Calculated properties

formula	symmetry	system	theory	remark	result
TiO2	P42/mnm	rutile-type structure, in shear on (010) along [001], other stresses relaxed	r2SCAN meta-GGA	-	effective elastic constant of the slowest sound wave at shear strain γ = 1.4% 45.9 GPa
zirconium nitride (ZrN)	Fm-3m, no. 225	relaxed [100] tensile loading at a fixed hydrostatic pressure of 4 GPa, with the pressurized crystal as the stress and strain reference	r2SCAN meta-GGA	past the first instability in r2SCAN	stiffness of the softest long-wavelength acoustic mode at a tensile strain of 10% 73.8 GPa; stiffness of the softest long-wavelength acoustic mode at a tensile strain of 12.5% 12.6 GPa